| Crystal | Space group | Functional | Remark | Enthalpy of formation [eV/atom] | lab value |
|---|---|---|---|---|---|
| TiO2(B) | - | r2SCAN | - | -3.33 | TiO2 (phase not stated): formation enthalpy -944.7 kJ/mol (298 K) |
| Cu5 F8 In1 | I-4, no. 82 | r2SCAN | - | -1.54 | - |
| Ga1 Mg2 Ru1 | P6_3/mmc, no. 194 | rSCAN | doubtful: it includes the strain energy of another functional's geometry | -0.22 | - |
| Cd1 Pd5 Se1 | P4/mmm, no. 123 | HSE06 | doubtful: it includes the strain energy of another functional's geometry | -0.46 | - |
| Sr2ZrTiO6 | C2/m | AM05 | doubtful: it includes the strain energy of another functional's geometry | -3.20 | - |
| Mg1 Pb3 S4 | C2/m, no. 12 | PBEsol | - | -0.76 | - |
| RuAs4 | P-1 | SevenNet-l3i5 (machine-learned potential) | - | -0.23 | - |
| Ag1 As1 O3 | C2/m, no. 12 | optB88-vdW | - | -0.98 | - |
| Al1 As1 In2 Sb4 | Pm, no. 6 | r2SCAN | - | -0.07 | - |
| La2 O5 Se1 | Aem2, no. 39 | SevenNet-l3i5+D3(BJ) (machine-learned potential) | - | -2.63 | - |
| Al5 Ta3 | Fmm2, no. 42 | MACE-MPA-0 (machine-learned potential) | - | -0.14 | - |
| Al3 As4 In3 Sb2 | P3m1, no. 156 | SCAN | doubtful: it includes the strain energy of another functional's geometry | -0.33 | - |
| Cd6SSeTe4 | P3m1 | LDA | - | -0.32 | - |
| B3 N1 P2 | Cmcm, no. 63 | LDA | - | -0.35 | - |
| Ni4InSb | C2/m | LDA | - | 0.00 | - |
| Hf2Sn | Cmmm | SevenNet-0 (machine-learned potential) | - | -0.34 | - |
| Ba3 Ge1 O1 | Imma, no. 74 | r2SCAN | - | -1.51 | - |
| TiRu2Pt2Al3 | P4mm | r2SCAN | - | -0.95 | - |
| ordered Mg0.75Zn0.25O | Imm2, no. 44 | PBEsol | - | -2.40 | - |
| ordered Ta0.25Nb0.75B | Cm, no. 8 | WC | doubtful: it includes the strain energy of another functional's geometry | -0.84 | - |
| In4Al2N5P | P3m1 | PET-MAD-S 1.6 (machine-learned potential) | - | -0.42 | - |
| Cs1 Li1 Te2 Zn1 | I-4m2, no. 119 | r2SCAN+D3(BJ) | - | -1.05 | - |
| Cu2 O4 Si1 Zn1 | I-4, no. 82 | r2SCAN | - | -1.59 | - |
| Cs1 Cu1 O1 | Cmcm, no. 63 | PBEsol | - | -1.00 | - |